Sc3As2 (space group Pnma), r2SCAN structure, axes b < a < c
functional: r2SCAN+SOC + Boltzmann transport with a constant relaxation time
remark: the same calculation in r2SCAN missed its lab check on Hall coefficients for a constant mean free path; the mean Hall coefficient's sign depends on the scattering that is assumed; so anisotropic that a polycrystal's value can lie far from the mean
ordinary weak-field Hall coefficient at 295 K (negative if electron-like) (field along a): -1.23 ×10⁻¹⁰ m³/C
ordinary weak-field Hall coefficient at 295 K (negative if electron-like) (field along b): 16.5 ×10⁻¹⁰ m³/C
ordinary weak-field Hall coefficient at 295 K (negative if electron-like) (field along c): -0.402 ×10⁻¹⁰ m³/C
ordinary weak-field Hall coefficient at 295 K (negative if electron-like) (averaged over directions): 4.94 ×10⁻¹⁰ m³/C

single Au adatom on suspended graphene with a 555-777 divacancy (3 pentagons, 3 heptagons)
functional: HSE06+rVV10 on r2SCAN+rVV10 geometries
remark: the same calculation in r2SCAN+rVV10 missed its lab check
binding energy (at its deepest site, against the free atom, positive if bound): 1.27 eV
energy relative to the free atom (at the transition state for passing through): 3.83 eV
energy relative to an adatom on the pristine sheet (at its deepest site): -0.96 eV
energy relative to an adatom on the pristine sheet (at the transition state for passing through): 4.14 eV

glassy SiO2, reaction Si-O + HF → Si-F + H-O of one molecule with one Si-O bond, single reaction site picked for a low TS: breaking bond 1.62 Å, first shell of attacked Si 4 O, first shell of leaving O 2 Si, angle at leaving atom 128°
functional: PBE0-D3(BJ) on r2SCAN+rVV10 geometries
remark: a learned potential made the glass
calculated gap of the cell at Γ (before the molecule comes): 8.30 eV
calculated gap of the cell at Γ (with the molecule beside it, before it reacts): 8.30 eV
calculated gap of the cell at Γ (in the product): 8.21 eV

anatase (TiO2)_8 containing 2 substitutional Zr at Ti positions, one quasi-random supercell, fully relaxed lattice, P-1 symmetry, parent anatase axes a ≤ b, monodomain response at 0 K and fixed strain
functional: LDA
remark: the same calculation in r2SCAN+rVV10 missed its lab check
lowest principal static permittivity: 22.9
middle principal static permittivity: 45.5
highest principal static permittivity: 80.3

clean rutile SnO2(110), O atom (in ClMoO2; bonded to Mo) of the adsorbed product of the step MoO2Cl2 → MoO2Cl* + Cl*, θ = 0.78 nm⁻²
functional: r2SCAN+rVV10
remark: the product may have lower forms
bond length O-Mo: 1.66 Å
height above the adsorbate-free surface's top heavy atom: 2.5 Å

the gas-phase dissociation SiF(OMe)⁻ → Si(OMe) + F⁻
functional: ωB97M-V//ωB97X-D3(BJ)
remark: not checked against measurements; the ion is at best metastable
dissociation energy at 0 K: 3.13 eV

clean (-111) facet of m-HfO2, band of the antisymmetric deformation of CH3 bonded to N (mixed with the umbrella of CH3 bonded to N; the higher in wavenumber of 2 such; 2 modes per cell) at the reacting site after the step SiMe3(NMe2) → SiMe3* + NMe2*, cell covering 1.3 square nanometres
functional: PBEsol
remark: not checked against measurements; the product may have lower forms; rough, from few k-points
infrared intensity (per cell, summed over both in-plane directions): 13 km/mol

Si(111) covered by 1 ML H (one per top Si atom), etch step (*Si)SiF3 + HF(g) + HF(g) → *SiH + HF(g) + SiF4(g) (HF breaking the last Si-Si back bond, with a second HF as the proton's relay; once the site has reacted with 2 HF), simulation cell with a 1.15 nm² cross-section parallel to the surface
functional: transition-state theory on ωB97M-V//r2SCAN+rVV10 with a CCSD(T) cluster correction
remark: r2SCAN+rVV10 missed its lab check on barriers
log10 of the rate constant of crossing the barrier in s⁻¹ (from the adsorbed state, 25 °C): -19.7
log10 of the rate constant of crossing the barrier in s⁻¹ (from the adsorbed state, 250 °C): -6.1
log10 of the rate constant of crossing the barrier in s⁻¹ (from the adsorbed state, 600 °C): 1.1

gaseous RuHF2
functional: r2SCAN-D4//PBE0-D3(BJ)
energy of the broken-symmetry doublet relative to the quartet: 55.4 kJ/mol

vapor-phase elimination of atomic H from WH6 to give WH5
functional: ωB97M-V//ωB97X-D3(BJ)
remark: not checked against measurements
bond dissociation energy at 0 K: 2.69 eV

gas-phase dissociative ionization e⁻ + Se(vinyl) → Se + C2H3⁺ + 2 e⁻
functional: CCSD(T)//ωB97X-D3(BJ)
remark: not checked against measurements
thermochemical threshold energy at 0 K: 11.75 eV

surface reaction SiH3SiHSiH3_ads → SiH3SiH_ads + SiH3_ads on C54 TiSi2(111), Si termination
functional: r2SCAN+rVV10//rev-vdW-DF2
remark: not checked against measurements
reaction energy (each species adsorbed separately): -0.21 eV

HfO2 layer on the (110) surface of GaAs, O atom (bonded to 3 Hf at 2.06 to 2.10 Å; 4.2 Å into the amorphous HfO2 from the interface) in a stack
functional: PBEsol ΔSCF on HSE06 geometries
remark: atoms' shifts narrowly missed their lab check; one small model of the interface
core-level O 1s binding-energy shift (relative to the mean line inside the amorphous HfO2): 0.35 eV
initial-state part of the O 1s shift (relative to the mean line inside the amorphous HfO2): 0.32 eV
final-state (screening) part of the O 1s shift (relative to the mean line inside the amorphous HfO2): 0.03 eV

AlSb (space group F-43m), Mg on Al's site, charge -1
functional: r²SCAN
on-site force constant of Mg (in any direction): 5.9 eV/Å²

fluorinated α-Al2O3(0001), with 15.3 bridging F per nm², band of the antisymmetric Al-F stretch of F bonded to two Al (mixed with the motion of the slab's own bonds; skeletal bend at Al bonded to three F and three O; the lower in wavenumber of 2 such; 8 modes per cell), cell covering 1.4 square nanometres
functional: r2SCAN+rVV10
remark: not checked against measurements; less sure, as it couples to atoms that were held
infrared intensity (per cell, field normal to the surface): 0.0 km/mol

wurtzite AlN doped with 33.3% Sc on the cation sites, (0001) film, biaxial strain ε = +1%, one Al32Sc16N48 quasirandom cell, no domain walls
functional: LDA
remark: not checked against measurements
elastic constant C11: 305 GPa
elastic constant C12: 156 GPa
elastic constant C13: 141 GPa
elastic constant C33: 161 GPa
elastic constant C44: 111 GPa

a-In-Zn-O (cation ratio In:Zn = 1:5), O atom (bonded to 4 Zn; 3.61 Å from the defect) at an O vacancy holding one H (charge +1; as H on metal; the missing O was bonded to 1 In and 4 Zn; nearest metals Zn at 1.8 Å, Zn at 2.2 Å, In at 2.2 Å, Zn at 2.6 Å and Zn at 2.7 Å)
functional: r²SCAN
remark: not checked against measurements; a learned potential made the glass; without the cell's charged background, about 0.2 eV higher per unit of positive charge; with the core hole its sign may differ
initial-state O 1s binding-energy shift (relative to its element's mean in the defect-free film): -0.42 eV
initial-state O 1s binding-energy shift (relative to the same atom without the defect): -0.24 eV

pristine Mo(110), surface Mo atom (bonded to 10 Mo, and to 3 O of the adsorbate; 0.1 Å below the adsorbate-free surface's top heavy atom) beside intact adsorbed RuO4, θ = 0.89 nm⁻²
functional: r2SCAN ΔSCF on r2SCAN+rVV10 geometries
remark: its lab check passed, but had no case like this; partly dissociated, with a bond stretched by over 18%; at best metastable, as a reacted form is lower
core-level Mo 3d5/2 binding energy (from the Fermi level, calibrated to one measured line): 228.14 eV
core-level Mo 3d5/2 binding-energy shift (relative to the substrate's own line): 0.24 eV
initial-state part of the Mo 3d5/2 shift (relative to the substrate's own line): 0.34 eV
final-state (screening) part of the Mo 3d5/2 shift (relative to the substrate's own line): -0.10 eV

InGaZnO4 in the R3m structure with 25% Ca occupancy of the Zn positions (dopant density 3.1×10²¹ cm⁻³), crystal with Ga and Zn in separate layers, periodic array of neutral dopants, at the undoped r2SCAN lattice, site symmetry 3m
functional: r²SCAN
remark: not checked against measurements
mean nearest-neighbor distance of Ca: 2.167 Å
shortest nearest-neighbor distance of Ca: 2.161 Å
longest nearest-neighbor distance of Ca: 2.169 Å
displacement of Ca from the lattice site: 0.00 Å
mean nearest-neighbor distance of the replaced atom in the undoped host: 1.987 Å

Ge, Ru_Ge, defect conc. 1E20/cm³, charge 0
functional: r2SCAN + T-matrix and Boltzmann transport
remark: this method missed its lab check
mean phonon-defect scattering rate from the force-constant change alone (0.5 THz): 0.0068 ns⁻¹
mean phonon-defect scattering rate from the force-constant change alone (1 THz): 0.12 ns⁻¹
mean phonon-defect scattering rate from the force-constant change alone (1.5 THz): 0.88 ns⁻¹
mean phonon-defect scattering rate from the force-constant change alone (2 THz): 9.2 ns⁻¹
mean phonon-defect scattering rate from the force-constant change alone (3 THz): 36 ns⁻¹
mean phonon-defect scattering rate from the force-constant change alone (4 THz): 7.5 ns⁻¹

pristine Ir(111), ordered monolayer of the thiol C8H18S (R-SH → RS* + ½ H2, R = octyl), coverage 5.24 molecules nm⁻², 1 per surface cell
functional: r2SCAN+rVV10 on rev-vdW-DF2 geometries
remark: not checked against measurements; a thicker slab probably binds a little more strongly
reaction energy per molecule (from the uncoated surface and the gas, negative if favourable): -2.32 eV

non-crystalline SiO2 with 1 mol of OH per 6 mol of Si (simulation cell Si36O75H6), one HF molecule, at one cell's limiting aperture, a ring window of 13 Si and 13 O atoms, centered 2.08 Å from the closest atom of the undeformed glass, nearest contact H–O 1.59 Å
functional: r2SCAN+rVV10
remark: not checked against measurements; the glass is a bond-switching model
barrier to permeation (highest point of the easiest path through the glass, relative to the free gas): -0.04 eV
barrier to diffusion (highest point of the easiest path through the glass, relative to the lowest site): 0.63 eV
zero-point correction to the barrier to permeation: 0.08 eV

wurtzite AlN:O with 6.25% anion-site substitution and 2.08% of cation sites vacant for charge compensation, (0001)-oriented film, +2% biaxial strain, Al47N45O3 supercell
functional: r²SCAN
remark: not checked against measurements
lattice constant a: 3.170 Å
lattice constant c: 4.909 Å

gas-phase dissociative electron attachment e⁻ + Ru(dmae) → Ru⁻ + dmae, dmae: 2-dimethylaminoethoxo
functional: r2SCAN-D4//ωB97X-D3(BJ)
remark: not checked against measurements; a ground state's spin is unsure; an atom's spin-orbit lowering may be too small
thermochemical threshold energy at 0 K: 2.21 eV

AlH(CH3)I adspecies on the Al termination of CuAl2(001) (theta phase)
functional: RPBE//rev-vdW-DF2
remark: the same calculation in rev-vdW-DF2 missed its lab check on binding energies
harmonic free energy of adsorption at 10 Pa (200 °C): 0.11 eV
harmonic free energy of adsorption at 10 Pa (300 °C): 0.38 eV
harmonic free energy of adsorption at 10 Pa (400 °C): 0.65 eV

MoCl2Br⁺ + Br + 2e⁻ channel in electron ionization of gaseous MoCl2Br2
functional: ωB97M-V//ωB97X-D3(BJ)
remark: not checked against measurements
thermochemical threshold energy at 0 K: 11.63 eV

non-crystalline SiBCN with 8 atom % H (represented by Si28B24N54C8H10), reaction Si-C + HBr → Si-Br + H-C of one molecule with one Si-C bond, at one 1.77 Å bond picked for a low product, with the attacked Si bonded to 2 N and 1 C, and the leaving C to 1 B and 2 Si at angles of 110° and 117° to the bond
functional: r2SCAN+rVV10
remark: this method missed its lab check on reaction energies; the glass is a bond-switching model; other bonds change too; this glass's gap and easiest reactions may be those of defects; the molecule splits at another bond first; the attacked bond doesn't fully break
reaction energy (from the free gas and the empty glass, negative if favourable): -2.67 eV

amorphous In-Ga-Zn-O (In:Ga:Zn = 1:3:6), Ga atom (bonded to 4 O; 3.20 Å from the defect) at an O vacancy holding one H (charge +1; as H on metal; the missing O was bonded to 1 In, 2 Ga and 1 Zn; nearest metals Ga at 1.8 Å, Zn at 1.9 Å, In at 2.6 Å, Ga at 2.9 Å and Ga at 3.3 Å)
functional: r²SCAN
remark: not checked against measurements; a learned potential made the glass; includes a lasting rearrangement of the glass; without the cell's charged background, about 0.2 eV higher per unit of positive charge; with the core hole its sign may differ
initial-state Ga 1s binding-energy shift (relative to its element's mean in the defect-free film): -0.11 eV
initial-state Ga 1s binding-energy shift (relative to the same atom without the defect): -0.31 eV

bare W(110) surface, bis(tert-butylimido)bis(dimethylamido)molybdenum adsorbed, 1.48 nm² periodic slab, gas held at 10 Pa
functional: transition-state theory on optB88-vdW//r2SCAN+rVV10
remark: not checked against measurements
log10 of the equilibrium fractional coverage by the intact molecule, ignoring reactions (250 °C): 0.0

a-Ga-Zn-O (cation ratio Ga:Zn = 5:1), Ga atom (bonded to 4 O; 2.36 Å from the defect) at interstitial H (charge +1; as a hydroxyl; nearest metals Ga at 2.4 Å, Ga at 2.6 Å, Ga at 2.6 Å, Ga at 2.8 Å and Ga at 3.4 Å)
functional: r²SCAN
remark: not checked against measurements; a learned potential made the glass; includes a lasting rearrangement of the glass; without the cell's charged background, about 0.2 eV higher per unit of positive charge; with the core hole its sign may differ
initial-state Ga 1s binding-energy shift (relative to its element's mean in the defect-free film): 0.25 eV
initial-state Ga 1s binding-energy shift (relative to the same atom without the defect): 0.07 eV

Y3Ni4B4C3 (space group I4/mmm), r2SCAN structure
functional: LAK + Boltzmann transport with a constant mean free path
remark: the same calculation in r2SCAN missed its lab check
ordinary weak-field Hall coefficient at 295 K (negative if electron-like) (field along a): -6.73 ×10⁻¹⁰ m³/C
ordinary weak-field Hall coefficient at 295 K (negative if electron-like) (field along c): -7.58 ×10⁻¹⁰ m³/C
ordinary weak-field Hall coefficient at 295 K (negative if electron-like) (averaged over directions): -7.01 ×10⁻¹⁰ m³/C

amorphous TiO2 with 4.1 OH per nm², tetrakis(dimethylamido)hafnium adsorbed on a full inhibitor layer of butanethiol (bound by BuSH + OH* → C4H9S* + H2O; 2.7 per nm²), 1.46 nm² cell, gas at 10 Pa
functional: transition-state theory on r2SCAN+rVV10
remark: not checked against measurements; one patch of a glass that a learned potential made; with estimated vibrations
log10 of the equilibrium fractional coverage by the intact molecule, ignoring reactions (250 °C): -1.2